[DD-r2SCAN] polar orthorhombic HfO2 (Pca21), Ti replacing Hf, charge-state-specific ground-state geometry (remark: not checked against measurements): (−1/−2) defect level above the top of the valence band = 5.58 eV, dε(-1/-2)/dP, referenced to the VBM = 34 meV/GPa, pressure coefficient of EC − ε(-1/-2) = -23 meV/GPa
[HISS] 4H-SiC, Ga replacing Si, h configuration on the Si sublattice, M(q = 0) = 1 μ_B, M(q = -1) = 0 μ_B (remark: this method missed its lab check): (0/−1) defect level above the top of the valence band = 0.37 eV, (0/−1) defect level below the bottom of the conduction band = 3.31 eV [expt.: SiC (4H, P63mc): defect level above the valence band = 290 meV (for Ga, acceptor, Hall effect)]